Calculated properties

With RPBE ΔSCF on r2SCAN+rVV10 geometries, we obtain for a C atom (in C6H14N; bonded to H, N and 2 C; one of 2 alike) of the adsorbed product of the step SiH3(NiPr2) → SiH3* + NiPr2* on clean Co(0001) (at a coverage of 1.19/nm²) (remark: its lab check passed, but had no case like this; the product may have lower forms) a core-level C 1s binding energy (from the Fermi level, calibrated to one measured line) of 285.20 eV.

Calculations on the reaction Ir(hfac)(CO)2* → Ir(CO)2* + hfac* on Ir(211) precovered with 7.7 CO per nm² (1.82 nm² cell, hfac: hexafluoroacetylacetonate) with optB88-vdW//rev-vdW-DF2 (remark: the same calculation in rev-vdW-DF2 missed its lab check on clean surfaces' barriers; only an estimate, as no saddle converged) yield an energy of the transition state relative to the gas-phase reactant of -1.02 eV and an energy of the transition state less that on the clean surface, both relative to the gas of 2.85 eV.

With HSE06 on r2SCAN geometries, we obtain for a Ga atom (bonded to 4 O; to 5 O without the defect; 3.08 Å from the defect) at interstitial H (charge +1; as a hydroxyl; nearest metals Zn at 2.4 Å, Ga at 2.4 Å, In at 2.4 Å, Zn at 2.6 Å and In at 2.7 Å) in amorphous phase of In-Ga-Zn-O with 2:1:3 cation stoichiometry (remark: such values missed their lab check; a learned potential made the glass; includes a lasting rearrangement of the glass) a quadrupole coupling C_Q of ⁷¹Ga of 15.9 MHz.

With LC-ωPBE-D3(BJ)/SMD//B3LYP-D4, we obtain for the aqueous-solution reaction CH3C(O)OOH + Si(OH)3(Si(GeH3)(SiH3)2) ⇌ CH3COOH + Si(OH)3(OSi(GeH3)(SiH3)2), read left to right (1 molar in pure water, molecules treated as undissociated, explicit solvent omitted) (remark: checked against only a few measurements) a Gibbs energy of reaction at 25 °C of -505.7 kJ/mol.

Calculations on the D022 Al3Ti(112) / 7 atomic planes of N-terminated rock-salt TiN(111) / D022 Al3Ti(112) junction (listed from the bottom up, matched at 3:10:3 surface cells, strained by up to 2.9%, each crystal's close-packed rows turned from the last one's by 28° then 28°, the two leads aligned) with LAK + Landauer transport (remark: the same calculation in r2SCAN missed its lab check on sharp joins of pure metals; an idealized interface; a lower structure may exist) yield a specific resistance of 6.75 fΩ m², a mean electron reflection probability of 77.8 % and a Landauer conductance per area of 0.1153 ×10¹⁵ S/m².

Calculations on P at an interstitial site (P_i) in GaN (charge state q = 0, spin S = 1/2, defect density 1×10²⁰ cm⁻³) with PBEsol (partly with r2SCAN force constants) + T-matrix and Boltzmann transport (remark: the same calculation in r2SCAN missed its lab check; leaves out scattering by the defect's spin or reorientation; from a small supercell, whose images affect the defect strongly) yield a mean phonon-defect scattering rate (1 THz) of 0.24 ns⁻¹, a mean phonon-defect scattering rate (1.5 THz) of 1.5 ns⁻¹, a mean phonon-defect scattering rate (2 THz) of 6.8 ns⁻¹, a mean phonon-defect scattering rate (3 THz) of 130 ns⁻¹, a mean phonon-defect scattering rate (4 THz) of 110 ns⁻¹ and a mean phonon-defect scattering rate (6 THz) of 85 ns⁻¹.

Calculations on SiHI2 adsorbed on Si-terminated tetragonal MoSi2(112) precovered with 4.0 N(CH3)2 per nm² (1.24 nm² cell) with rev-vdW-DF2 (remark: this method missed its lab check on clean surfaces; the surface itself rearranges; an adsorbed state may be short-lived) yield a change in adsorption energy from the clean surface (positive if weaker) of 1.21 eV.

With HSE06-D3(BJ)//r2SCAN+rVV10 with a CCSD(T) cluster correction, we obtain for the etch step (*O)3SiF + ClF3(g) → (*O)2SiF2 + *OClF2 (ClF3 breaking the Si-O back bond) on amorphous SiO2 with a surface F coverage of 4.1 nm⁻² (at the Si atom initially bonded to one F (1.56 Å) and three O (1.61, 1.62, 1.64 Å), 1.64 Å bond cleaved, 1.45 nm² surface cell) (remark: not checked against measurements; one patch of a glass that a learned potential made; one site of one small amorphous model; the surface is metastable, as it has a lower form) an adsorption energy before reaction (negative if bound) of -0.39 eV and a reaction energy (from the separated reactants to the product) of -1.24 eV.

With r2SCAN on HSE06 geometries, we obtain for the Mg–vacancy complex (Mg_Al–v_O) in theta-Al2O3 (charge 0, spin 1/2, on the O site with 3 Al at a mean 1.83 Å and the Al site with 6 O at a mean 1.93 Å, about C1 symmetry, nucleus: Al with 3 O at 1.74 to 1.78 Å, with the most spin) (remark: this charge is never the stable one; the isotropic part lacks core polarization) an isotropic ²⁷Al hyperfine coupling a of 545 MHz and an axial ²⁷Al hyperfine coupling b (A∥ = a + 2b) of 30.9 MHz.

Calculations on the gas-phase ligand exchange TaH3Cp2 + Al(CH3)3 → TaH2(CH3)Cp2 + AlH(CH3)2 with transition-state theory with Eckart tunneling on ωB97M-V//ωB97X-D3(BJ) (remark: not checked against measurements) yield a log10 of the rate constant in cm³ molecule⁻¹ s⁻¹ (100 °C, high-pressure limit) of -32.3, a log10 of the rate constant in cm³ molecule⁻¹ s⁻¹ (200 °C, high-pressure limit) of -28.8, a log10 of the rate constant in cm³ molecule⁻¹ s⁻¹ (300 °C, high-pressure limit) of -26.5 and a log10 of the rate constant in cm³ molecule⁻¹ s⁻¹ (400 °C, high-pressure limit) of -24.8.

With r²SCAN, we obtain for the recoil ejection of C from the surface of bare 4H-SiC(11-20) (kick along the outward normal to the C atom, which has 4 C-Si bonds to the surface and lies 1.56 Å below the highest atom, 1.07 nm² cell at 0 K) a mean length of its C-Si bonds to the surface (before the kick) of 1.88 Å.

With optB88-vdW//rev-vdW-DF2, we obtain for COOH* → CO* + OH* on Si/Ti-terminated Ti5Si3(0001) (remark: not checked against measurements; the program warned about an electronic state) a reaction energy (each species adsorbed separately) of -2.28 eV.

With HSE06 ΔSCF on r2SCAN geometries, we obtain for a Ga atom (with a share of the trapped electrons; neighbours O at 1.86, 1.89 and 1.95 Å; nearest metal Zn at 2.71 Å; 1.67 Å from the defect) at an O vacancy (charge 0; the missing O was bonded to 2 In, 1 Ga and 1 Zn; nearest metals Zn at 1.5 Å, Ga at 1.7 Å, In at 2.2 Å, In at 2.7 Å and In at 3.2 Å) in amorphous phase of In-Ga-Zn-O with 3:2:1 cation stoichiometry (remark: not checked against measurements; a learned potential made the glass) a core-level Ga 2p binding-energy shift (relative to its element's mean in the defect-free film) of -0.43 eV.

Calculations on bond scission in Mo(NH3)I2* to give MoI2* and NH3* on a β-Mo2N(001) slab terminated by Mo and N atoms with r2SCAN+rVV10//rev-vdW-DF2 (remark: this method puts whole depositions too far uphill; the program warned about an electronic state) yield a reaction energy (each species adsorbed separately) of -0.08 eV.

With binary-encounter-Bethe (BEB) theory on G0W0 levels//ωB97X-D3(BJ), we obtain for gaseous Cu(OEt) (name: ethoxocopper) (remark: not checked against measurements) a peak total electron-impact ionization cross section of 12.1 Å² and an electron energy at the peak of the ionization cross section of 92 eV.

Calculations on substitutional K on the Ti site in amorphous TiB2 (averaged over sites) with RPBE on r2SCAN geometries (remark: not checked against measurements; a learned potential made the glass; sites were chosen for an easy hop of the host's atom) yield a barrier to hop into a neighbouring Ti vacancy of 0.64 eV.

Calculations on Al(N(CH3)2)3 adsorbed on Al-terminated RuAl(100) precovered with 2.5 (Cp) per nm² (surface cell area 1.61 nm²) with optB88-vdW//rev-vdW-DF2 (remark: the same calculation in rev-vdW-DF2 missed its lab check on clean surfaces) yield an adsorption energy (negative if bound) of -1.14 eV and a change in adsorption energy from the clean surface (positive if weaker) of 1.91 eV.

With r2SCAN+rVV10//rev-vdW-DF2, we obtain for atomic hydrogen adsorbed on the Si-terminated (10-12) surface of TaSi2 with 7.9 preadsorbed CH3O per nm² (surface cell area 1.53 nm²) (remark: the same calculation in rev-vdW-DF2 missed its lab check on clean surfaces; the surface itself rearranges; the layer rearranges into a lower form than its reference; the layer has a lower arrangement that the search missed; the search may have missed a lower arrangement of the layer; may include a further rebuilding of the surface) a formation energy (against H2(g)) of -0.47 eV and a change in adsorption energy from the clean surface (positive if weaker) of -0.01 eV.

With HSE06, we obtain for Cr on Zr's site in monoclinic ZrO2 (P21/c) (charge -1, spin 3/2, about C1 symmetry, nucleus: Zr with 7 O at 2.05 to 2.27 Å, 3.12 Å from the atom with the most spin) (remark: hardly checked against measurements for such a metal; the isotropic part lacks core polarization) an axial ⁹¹Zr hyperfine coupling b (A∥ = a + 2b) of -0.39 MHz.

Calculations on gaseous BMe2(NMe3) (name: dimethyl(trimethylamine)boron) with G0W0@ωB97X-D3(BJ)//ωB97X-D3(BJ) (remark: not checked against measurements) yield a binding energy of occupied level 13 (counted from the highest, with levels of like energy grouped) of 17.8 eV, a binding energy of occupied level 14 (counted from the highest, with levels of like energy grouped) of 21.0 eV, a binding energy of occupied level 15 (counted from the highest, with levels of like energy grouped) of 21.0 eV, a binding energy of occupied level 16 (counted from the highest, with levels of like energy grouped) of 21.8 eV, a binding energy of occupied level 17 (counted from the highest, with levels of like energy grouped) of 23.8 eV and a binding energy of occupied level 18 (counted from the highest, with levels of like energy grouped) of 30.0 eV.

With PBEsol on HSE06 geometries, we obtain for Ta on Hf's site next to Y on Hf's site in HfO2 (Pca21) (charge +1, spin 1/2, about C1 symmetry, nucleus: Hf with 7 O at 2.08 to 2.25 Å, 2.11 Å from the atom with the most spin) (remark: the electron may be partly the host's own; the isotropic part lacks core polarization) an isotropic ¹⁷⁷Hf hyperfine coupling a of -14.0 MHz and an axial ¹⁷⁷Hf hyperfine coupling b (A∥ = a + 2b) of -0.40 MHz.

With r2SCAN with HSE06 band edges, we obtain for Se on the O site (Se_O) in zircon-type ZrSiO4 (remark: an unsure finite-size correction; a charge may not be stable; the host's gap may be too narrow) a transition level above valence band (+6/+5) of 0.98 eV, a transition level below conduction band (+6/+5) of 5.46 eV, a transition level above valence band (+5/+4) of 1.15 eV and a transition level below conduction band (+5/+4) of 5.30 eV.

Calculations on the band of the torsion of OH bonded to Zn (one mode per cell) at the reacting site after the step O-H* + HfCl4 → O-HfCl3* + HCl on OH-terminated wurtzite ZnO(0001) (5.6 bridging OH nm⁻²) (cell area 1.1 nm²) with r2SCAN+rVV10 (remark: not checked against measurements; the slab has an unscreened polarization field; the product may have lower forms; less sure, as it couples to atoms that were held) yield an infrared intensity (per cell, field normal to the surface) of 14 km/mol.

With dielectric-dependent range-separated hybrid r2SCAN, we obtain for Ag on Mo's site in free-standing monolayer 2H-MoTe2 a most stable charge with Fermi level in mid gap of 0.00 e, a highest stable charge of 1 e and a lowest stable charge of -1 e.

With r2SCAN with semicore states, we obtain for an O atom (bonded to 2 Ga and 2 Zn at 1.93 to 2.08 Å) in amorphous gallium zinc oxide with an atomic Ga:Zn ratio of 2:1 (melt-quench model no. 8, without defects) (remark: such values missed their lab check; a learned potential made the glass) a quadrupole coupling C_Q of ¹⁷O of 2.53 MHz.

Calculations on a Ga atom (bonded to 4 O; 3.21 Å from the defect) at interstitial H (charge -1; as H on metal; nearest metals In at 1.8 Å, In at 3.0 Å, Ga at 3.1 Å, Ga at 3.2 Å and Ga at 3.2 Å) in amorphous phase of In-Ga-Zn-O with 1:4:1 cation stoichiometry with HSE06 on r2SCAN geometries (remark: such values missed their lab check; a learned potential made the glass; usually not the lowest form at this charge; includes a lasting rearrangement of the glass) yield a quadrupole coupling C_Q of ⁷¹Ga of 28.5 MHz.

Calculations on the dissociation of adsorbed AlCl3 into adsorbed AlCl2 and Cl on the F-covered, Al-terminated Al3Ta(110) surface (15.1 F nm⁻²) (surface cell area 1.4 nm²) with harmonic transition-state theory on RPBE//rev-vdW-DF2 (remark: the surface itself rearranges; the layer rearranges into a lower form than its reference; it may split as it lands; counts from the reactant's rearranged layer; the search may have missed a lower arrangement of the layer; may include a further rebuilding of the surface; may be too fast, as any rise to the separated fragments isn't counted) yield a log10 of the forward rate constant in s⁻¹ (200 °C) of 9.2, a log10 of the forward rate constant in s⁻¹ (300 °C) of 9.8 and a log10 of the forward rate constant in s⁻¹ (400 °C) of 10.2.

With HSE06 on r2SCAN+rVV10 geometries, we obtain for 2H-MoS2 (P63/mmc) with W on 4.17% of the Mo sites (7.7×10²⁰ cm⁻³) (bulk layered crystal, periodic array of neutral dopants, at the undoped r2SCAN+rVV10 lattice, no spin-orbit coupling) (remark: not checked against measurements) a number of free carriers per dopant in the host's bands of 0.00, a calculated band gap of the undoped host of 1.489 eV and a calculated gap between the doped cell's filled and empty bands (at the sampled k-points) of 1.483 eV.

With HSE06, we obtain for Ta on the Ti site (Ta_Ti) in rhombohedral BaTiO3 (remark: this method missed its lab check on levels) a zero phonon line (hole capture at charge 0) of 3.43 eV, a relaxation energy (hole capture at charge 0) of 0.87 eV, a mean phonon energy (hole capture at charge 0) of 77 meV, a lower bound on the Huang Rhys factor (hole capture at charge 0) of 11.3, a classical barrier to nonradiative capture (hole capture at charge 0) of 1.88 eV and an emission peak if radiative (hole capture at charge 0) of 2.56 eV.

Calculations on a single Mn adatom on Rh(111) with PBEsol (remark: the same calculation in r2SCAN+rVV10 missed its lab check on barriers) yield a hopping diffusion barrier in the easiest direction of 0.140 eV.

With r2SCAN on HSE06 geometries, we obtain for the O–Se complex (O_As–Se_As) in GaAs (charge +1, spin 1/2, about Cs symmetry, nucleus: As with 4 Ga at 2.43 to 2.46 Å, 6.32 Å from the atom with the most spin) (remark: this charge is never the stable one; rough, as it's sensitive to the k-mesh) a quadrupole coupling eQVzz/h of ⁷⁵As of 18.7 MHz.

With G0W0@ωB97X-D3(BJ)//ωB97X-D3(BJ), we obtain for gaseous AsHF (name: fluorohydridoarsenic) (remark: not checked against measurements) a binding energy of occupied level 7 (counted from the highest, with levels of like energy grouped) of 20.1 eV, a binding energy of occupied level 8 (counted from the highest, with levels of like energy grouped) of 21.0 eV and a binding energy of occupied level 9 (counted from the highest, with levels of like energy grouped) of 36.3 eV.